Simulation summary

formula & case & functional & electron work function [eV] \\
\hline
BaGa$_{3}$ & (10-11) film, about 7 Å thick & DFT-PBEsol & 3.47 \\